Calculated properties

* C2H2/Si(100)-(2×1)-Cl (one Cl bonded to each dimer atom), undissociated, 0.85 molecules/nm²: r²SCAN+rVV10 (remark: at best metastable, as a reacted form is lower in r2SCAN+rVV10) E_vac(after adsorption) − E_vac(before adsorption) 0.01 eV